First-principles data

With r2SCAN+rVV10, we obtain for europium(II) sulfate (space group I4₁/a, tetragonal) a net magnetic moment μ of 1.17 Bohr magnetons per atom.

With HSEsol, we obtain for silver tetrachloropalladate (space group C2/m, monoclinic) a net magnetic moment μ of 0.00 Bohr magnetons per atom.

Calculations on V₃Os₂Be₂ (space group Cmm2, orthorhombic) with r2SCAN yield a net magnetic moment μ of 0.00 Bohr magnetons per atom.

Calculations on Na2Ni3O6 (space group C2/m) with r2SCAN+U yield a net magnetic moment μ of 0.00 Bohr magnetons per atom.

Calculations on KCuF₄ (space group P4/mbm, tetragonal) with r2SCAN yield a net magnetic moment μ of 0.00 Bohr magnetons per atom.

Calculations on Mg₄MnO₅ (space group R3̄m, rhombohedral) with r2SCAN+U yield a net magnetic moment μ of 0.00 Bohr magnetons per atom.

With r2SCAN, we obtain for LuRu₂B₂ (space group Fddd, orthorhombic) a net magnetic moment μ of 0.00 Bohr magnetons per atom.

With PBEsol, we obtain for Li2CaSiO4 (space group I-42m) a net magnetic moment μ of 0.00 Bohr magnetons per atom.

Calculations on Cs₂MgF₄ (space group I4/mmm, tetragonal) with r2SCAN0 yield a net magnetic moment μ of 0.00 Bohr magnetons per atom.

Calculations on HgPd(CN)₂ (space group Imm2, orthorhombic) with LDA yield a net magnetic moment μ of 0.00 Bohr magnetons per atom.

Calculations on Ruddlesden-Popper Sr₂FeO₄ with r2SCAN+U (remark: the magnetic order is undecided) yield a net magnetic moment μ of 0.57 Bohr magnetons per atom.

Calculations on sodium metasilicate (space group Cmc2₁, orthorhombic) with r2SCAN0 yield a net magnetic moment μ of 0.00 Bohr magnetons per atom.